Simulation summary

| formula | case | method | remark | result |
|---|---|---|---|---|
| unsupported (111) thin film of fluorite-structured CeO2 (Fm-3m) with 5 cation layers | with 1 H2O taken up on each face per 51 Å² cell | one-shot HSE06 on r2SCAN+rVV10 orbitals and geometries | the same calculation in r2SCAN+rVV10 missed its lab check | E_surf (mean of both faces, relative to the crystal and free H2O at 0 K) 0.65 J/m²; average adsorption energy E_ads per H2O molecule, referenced to the clean slab (negative if favourable) -0.492 eV |
| free-standing (100) slab of monoclinic (P21/c) HfO2 with 6 cation layers | with 1 × (3 O replaced by 2 N) on each face per 27 Å² cell | r2SCAN+rVV10 | not checked against measurements | mean bond length of N bound to 4 cations (inside the film) 2.08 Å; mean Bader charge of N bound to 4 cations (inside the film) -1.57 e |